- HfMoSn2Se8 in C2/m, sheet, 1 layer: rVV10 (remark: not the ground state) net magnetization 0.13 Bohr magnetons per atom
- Au₄PtCr₃ in Cmmm: HSE06 hybrid DFT (remark: not the ground state) net magnetization 1.70 Bohr magnetons per atom
- CeSF in P4/nmm: MS-PBEl net magnetization 0.33 Bohr magnetons per atom
- NiCdF₄ in Cmmm: r2SCAN+rVV10 net magnetization 0.33 Bohr magnetons per atom